DFT results

hexagonal K3P (tripotassium phosphide) (P6/mmm) was studied in DFT-PBEsol, where its DOS within ~0.2 eV of EF equals 0.588 states/eV per atom and its mean carrier speed at the Fermi energy equals 1.331 10⁵ m/s.
CrPd4Au (Pmmm) was studied in DFT-r2SCAN, where its net spin moment equals 0.57 μB per atom.